Compound & Symmetry & Method & Result \\
\hline
Pd2VTaSi4 & P4/mmm & HSE06 & elastic constant C33 260.4 GPa; elastic constant C44 7.79 GPa; Poisson's ratio (Hill average) 0.444 \\
Mg3Ba2Si & R-3m & HSEsol & elastic constant C33 57.21 GPa; elastic constant C44 22.23 GPa; Poisson's ratio (Hill average) 0.225; longitudinal speed of sound in a polycrystal 4.103 km/s; transverse speed of sound in a polycrystal 2.444 km/s; elastic Debye temperature 263.2 K \\